DFT results

## Sc3IrCu2 (P-3m1)
r2SCAN meta-GGA results
bulk modulus: 119 GPa

## BaLaF5 (C2/c)
r2SCAN meta-GGA results
gap slope with pressure: 33.8 meV/GPa
calculated gap slope with log volume: -2.16 eV
hydrostatic bulk modulus: 64.0 GPa

## Pt3AuAs8 (R-3)
r2SCAN meta-GGA results
electrons per atom (filled shells, As 4p): 3.4
band centre from the Fermi level (filled shells, As 4p): -4.30 eV

## tantalum niobium boride TaNb4B6 (No. 65)
r2SCAN meta-GGA results
states at Fermi level with spin-orbit coupling: 0.26 per eV per atom
cohesive energy with spin-orbit coupling: 7.20 eV/atom

## silver beryllium tin selenide Ag2BeSnSe4 (No. 82)
r2SCAN+rVV10 results
gap slope with pressure: 34.7 meV/GPa
calculated gap slope with log volume: -2.06 eV
calculated least direct gap slope with log volume: -2.06 eV
hydrostatic bulk modulus: 59.3 GPa

## manganese palladium rhodium sulfide MnPdRhS4 (No. 74)
r2SCAN meta-GGA results
log moment slope with log volume: 1.61
hydrostatic bulk modulus: 103 GPa

## zirconium niobium carbide Zr4NbC4 (No. 87)
r2SCAN meta-GGA results
interband ε2 (3 eV): 12
interband ε2 (5 eV): 9.2

## Hf3Cu4Ge2 (P-62m)
r2SCAN meta-GGA results
electrons per atom (filled shells, Ge 4p): 3.3
band centre from the Fermi level (filled shells, Ge 4p): -3.72 eV

## hafnium ruthenium zinc germanide HfRu4Zn2Ge (No. 123)
r2SCAN meta-GGA results
absorption of a small sphere in water (400 to 700 nm): 14 μm²/μm³
absorption of a small sphere in water (700 to 1350 nm): 7.3 μm²/μm³

## NaBrO4·H2O (No. 15)
r2SCAN meta-GGA results
mean Bader charge (Na): 0.90 e
mean Bader charge (H): 0.62 e
mean Bader charge (Br): 2.84 e
mean Bader charge (O): -1.00 e

## cesium silver cadmium fluoride Cs2AgCdF6 (No. 139)
HSE06 hybrid DFT results
calculated least direct gap: 2.57 eV

## palladium gallium bromide PdGa2Br8 (No. 12)
r2SCAN+rVV10 results
hole mass (at 8° from [10−1]): 3.9 m_e
hole mass (across that direction): 14 m_e